[HSE06] ordered Ga0.75Al0.25P in #215, Fe atom occupying an Al lattice site, ordered phase of the alloy: shortest Fe–P bond length, q = 0 = 2.36 Å, distance of the Fe atom from the lattice site, charge 0 = 0.00 Å, shortest Fe–P bond length, q = -1 = 2.36 Å, distance of the Fe atom from the lattice site, charge -1 = 0.00 Å